We ran r2SCAN+rVV10//rev-vdW-DF2 on BF2(ads) → BF(ads) + F(ads) on the Ir(211) surface (remark: not checked against measurements) and found that its energy of reaction with all species adsorbed separately is -0.15 eV.
When the reaction 2 PtF6(g) + 4 SiH3Cl(g) → Pt2Si(s) + 3 SiF4(g) + 4 H2(g) + 4 HCl(g) is calculated with ωB97M(2) with measured sublimation enthalpies and rev-vdW-DF2's formation energy of the solid (remark: the same calculation in ωB97M-V missed its lab check), the reaction enthalpy at 298 K is -36.79 eV.
When t-phase HfO2 (P42/nmc) with 6.25% Al (cation-site basis) and 1.56% compensating O vacancies (O-site basis) (epitaxially strained to the (111) plane of the polar phase at -1% biaxial strain, in its own lowest-energy orientation, single Hf30Al2O63 SQS) is calculated with r2SCAN+rVV10 (remark: the tetragonal cell is distorted, and is tetragonal only on average), the cell volume normalized per cation site is 32.89 Å³ and the mean biaxial stress (tension positive) is -1.1 GPa.
We ran HSE06 on interstitial H atom in the vicinity of the a-Al2O3/a-InGa3Zn2O8 interface (z = 1.4 Å into a-InGa3Zn2O8 (z = 0 at interface 2), nearest bonded atoms 1 O at q = +1 and 2 Ga at q = -1) (remark: one site in one model) and found that its net spin magnetic moment in charge state -1 is 0.00 Bohr magnetons, its distance from the H atom to its nearest bonded neighbor, Ga, in the -1 charge state is 1.8 Å and its IAO charge of the H atom, charge state -1 is -0.23 e.
When an O atom (bonded to 2 In and 2 Ga at 1.89 to 2.21 Å) in amorphous In-Ga-Zn-O (In:Ga:Zn = 1:4:1) (pristine structure from quench run 2) is calculated with r2SCAN with semicore states (remark: such values missed their lab check; a learned potential made the glass), the C_Q(¹⁷O) is 2.05 MHz.
When the reaction Ni(tmeda)Cl* + Al(CH3)3Cl* → Ni(tmeda)(CH3)Cl* + Al(CH3)2Cl* on Al/Ni-terminated NiAl(110) (tmeda: tetramethylethylenediamine) is calculated with r2SCAN+rVV10//rev-vdW-DF2 (remark: this method puts whole depositions too far uphill; a bond is so stretched that an adsorbate may be little more than its pieces), the energy of reaction with all species adsorbed separately is 0.11 eV.
When a free pair of neutral arsenic and strontium atoms (head-on impact, CM-frame energies, lowest electronic state obtained) is calculated with scalar-relativistic CCSD(T) (remark: not checked against measurements), the distance of closest approach r0 at E = 1 eV is 2.196 Å, the distance of closest approach r0 at E = 3 eV is 2.005 Å, the distance of closest approach r0 at E = 10 eV is 1.721 Å, the distance of closest approach r0 at E = 30 eV is 1.427 Å, the distance of closest approach r0 at E = 100 eV is 1.120 Å and the distance of closest approach r0 at E = 300 eV is 0.850 Å.
We ran HSE06 at r2SCAN's lattice on C on O's site in monoclinic HfO2 [P21/c] (charge +3, at a 3-fold site of O, C1 symmetry, local vibrational mode: the 2nd highest of 2, an asymmetric O-C-O stretch) (remark: its lab check passed, but had no case like this) and found that its wave number within the harmonic approximation is 998 cm-1.
When the gas-phase dissociative ionization e⁻ + GeH2(CO) → GeH(CO) + H⁺ + 2 e⁻ is calculated with ωB97M-V//ωB97X-D3(BJ) (remark: not checked against measurements), the thermodynamic energy threshold E_thr at 0 K is 16.19 eV.
We ran r2SCAN+rVV10 on (0001)-oriented wurtzite-type Ga0.67Sc0.33N between Mo-terminated MoN(0001) electrodes at zero bias (8 cation planes thick, ordered alloy with zigzag chains of the rarer cation, NiAs-type MoN strained to fit the film, single domain) (remark: not checked against measurements) and found that its mean cation–anion relative polar displacement along the plane normal in the bulk is 0.58 Å.
We ran r2SCAN+rVV10 on 1T-PtSe2 monolayer, free-standing, with adjacent upper-face and lower-face Se vacancies at minimum separation and one V atom (at the relaxed adatom position) and found that its q_Bader(V) is 1.24 e, its Hirshfeld magnetic moment of V is 1.48 Bohr magnetons, its net magnetic moment (spin) is 1 Bohr magnetons and its nearest-neighbor V–Pt distance is 2.36 Å.
When the reaction Ta(HN(CH3)2)(N(CH3)2)N* → Ta(N(CH3)2)N* + HN(CH3)2* on N-terminated ε-TaN(10-11) is calculated with rev-vdW-DF2 (remark: this method puts whole depositions too far uphill), the energy of reaction with all species adsorbed separately is -0.09 eV.